crystal	system	theory	remark	initial-state O 1s binding-energy shift (relative to its element's mean in the defect-free film) [eV]	initial-state O 1s binding-energy shift (relative to the same atom without the defect) [eV]
a-In–Ga–Zn–O with cation ratio In:Ga:Zn = 2:1:2	O atom (bonded to 1 In, 1 Ga and 2 Zn; 2.73 Å from the defect) at an O vacancy holding one H (charge -1; as H on metal; the missing O was bonded to 2 In, 1 Ga and 1 Zn; nearest metals Zn at 1.9 Å, In at 2.0 Å, In at 2.5 Å, Ga at 2.6 Å and Zn at 3.2 Å)	r2SCAN	not checked against measurements; a learned potential made the glass; metals trap two of the electrons, and in HSE06 such forms are almost never as stable as charge +1; without the cell's charged background, about 0.2 eV higher per unit of positive charge; with the core hole its sign may differ	0.34	0.10
a-InGaO (In:Ga = 1:5)	O atom (of a hydroxyl; neighbours Ga at 1.97 Å (which has 6 O), In at 2.21 Å (5 O), In at 2.63 Å (5 O); H at 0.992 Å; 0.99 Å from the defect) at interstitial H (charge -1; as a hydroxyl; nearest metals Ga at 2.4 Å, Ga at 2.4 Å, In at 2.5 Å, In at 2.6 Å and Ga at 3.0 Å)	r2SCAN	not checked against measurements; a learned potential made the glass; metals trap two of the electrons, and in HSE06 such forms are almost never as stable as charge +1; without the cell's charged background, about 0.2 eV higher per unit of positive charge; with the core hole its sign may differ	-0.07	0.20
reduced-density amorphous InGaZnO4 (ρ = 5.53 g cm⁻³)	O atom (bonded to 3 In and 1 Zn; to 3 In without the defect; 3.51 Å from the defect) at interstitial H (charge +1; as a hydroxyl; nearest metals Zn at 2.6 Å, In at 2.7 Å, In at 2.8 Å, Ga at 3.2 Å and Ga at 3.2 Å)	r2SCAN	not checked against measurements; a learned potential made the glass; includes a lasting rearrangement of the glass; without the cell's charged background, about 0.2 eV higher per unit of positive charge; with the core hole its sign may differ	0.31	0.93
a-In–Ga–Zn–O with cation ratio In:Ga:Zn = 1:3:6	O atom (bonded to 1 In, 1 Ga and 2 Zn; 2.26 Å from the defect) at an O vacancy (charge 0; the missing O was bonded to 1 Ga and 3 Zn; nearest metals Zn at 2.1 Å, Zn at 2.1 Å, Zn at 2.5 Å, Ga at 2.6 Å and Ga at 3.1 Å)	r2SCAN	not checked against measurements; a learned potential made the glass; with the core hole its sign may differ	0.57	0.20